Within GGA-PBE, orthorhombic zirconium iron hydride ZrFeH2 (space group Cmmm) is found to have a magnetic moment per atom of 0.11 μ_B/atom.
Y2Sc4GaN7 (space group R3m) (on the lattice of Y2Sc4InN7) was studied in GGA-PBE, where its conduction-band effective mass equals 0.29 m0.